DFT results

When TaN [P-6m2] (WC prototype, [10-10] tensile loading, all other stresses zero) is calculated with r²SCAN, the distance between the Ta-N neighbours that the load stretches most (at 0% tensile strain) is 2.226 Å, the distance between the Ta-N neighbours that the load stretches most (at 1% tensile strain) is 2.236 Å, the distance between the Ta-N neighbours that the load stretches most (at 2.5% tensile strain) is 2.254 Å, the distance between the Ta-N neighbours that the load stretches most (at 5% tensile strain) is 2.284 Å, the distance between the Ta-N neighbours that the load stretches most (at 7.5% tensile strain) is 2.318 Å and the distance between the Ta-N neighbours that the load stretches most (at 10% tensile strain) is 2.356 Å.